Calculated properties

Crystal & Space group & Case & Functional & Remark & Result \\
\hline
normal spinel MgAl₂O₄ & - & Ruᵢ & r²SCAN with HSE06 band edges & a lower state may be missing; the guest may have taken a host atom's site; less sure for a partly filled d or f shell; an unsure finite-size correction; the carriers may be the host's own; a charge may not be stable; the host's gap may be too narrow & transition level above valence band (+5/+4) 0.52 eV; transition level below conduction band (+5/+4) 6.67 eV \\
monoclinic HfO₂ & P2₁/c, No. 14 & Hᵢ-In_{Hf} associate, net spin 1 μB at charge +1 and 0 μB at charge 0 & DD-r²SCAN & the host itself traps this carrier about as well & transition level above valence band (+1/0) 0.83 eV; transition level below conduction band (+1/0) 5.75 eV \\
wurtzite GaN & - & Cd_{Ga}-Ca_{Ga} associate, net spin 1 μB at charge +1 and 0 μB at charge 0 & HISS & the spin is unsure; may be a broken-symmetry spin state; this method missed its lab check & transition level above valence band (+1/0) 0.26 eV; transition level below conduction band (+1/0) 3.80 eV \\
ZrSiO4 & I41/amd & Rh on Si's site & hybrid DFT (HSE06) & less sure for a partly filled d or f shell; the host's gap may be too narrow & transition level above valence band (+2/+1) 0.53 eV; transition level below conduction band (+2/+1) 5.93 eV; transition level above valence band (+1/0) 1.71 eV; transition level below conduction band (+1/0) 4.75 eV; transition level above valence band (0/-1) 3.13 eV; transition level below conduction band (0/-1) 3.32 eV \\
α-Al₂O₃ & R-3c, No. 167 & Sc_{Al}, in its lowest form at each charge & DFT (r2SCAN) & not checked against measurements & transition level above valence band (0/-1) 6.87 eV; pressure coefficient of the transition level's height above the valence band (0/-1) 17 meV/GPa; pressure coefficient of the transition level's depth below the conduction band (0/-1) 33 meV/GPa \\
monoclinic ZrO₂ & - & Cᵢ, net spin 1 μB at charge -3 and 0 μB at charge -4, in a metastable form at charge -3 & DD-r²SCAN & one charge is never the lowest (negative U); the same atoms are lower as another defect & transition level above valence band (-3/-4) 3.91 eV; transition level below conduction band (-3/-4) 2.10 eV \\
4H-SiC & P63mc & B on C's site next to Mg on Si's site, in its lowest form at each charge & DD-r²SCAN & the pair may not be bound; not checked against measurements & transition level above valence band (-2/-3) 3.25 eV; pressure coefficient of the transition level's height above the valence band (-2/-3) 5 meV/GPa; pressure coefficient of the transition level's depth below the conduction band (-2/-3) -2 meV/GPa \\
c-Si & - & Niᵢ-In_{Si} associate, net spin 1 μB at charge 0 and 0 μB at charge -1, in a metastable form at charge -1 & hybrid DFT (HSE06) & - & transition level above valence band (0/-1) 0.79 eV; transition level below conduction band (0/-1) 0.35 eV \\